With PBEsol, we obtain for W5GeSi2 (space group Ima2) (+1.2% biaxial strain in the (100) plane) a longest center-to-vertex distance in the W coordination polyhedron of 3.299 Å and a lattice strain perpendicular to the (100) planes of -0.924 %. With LDA, we obtain for mercury indium gallium selenide (HgInGaSe4) (space group No. 39) (external pressure of 1 GPa) an atomic volume of 25.2 A^3/atom.